Calculated properties

## Fe5Ga in C2/m, #12
DFT-HSE06 results
density of states within about 0.2 eV of the Fermi level: 0.349 states/eV per atom
spin polarisation near the Fermi level: -35.69 %
largest spin moment on one atom: 3.073 μB

## SrCaAuAg in F-43m, #216
DFT (LDA) results
energy of formation: -0.51 eV/atom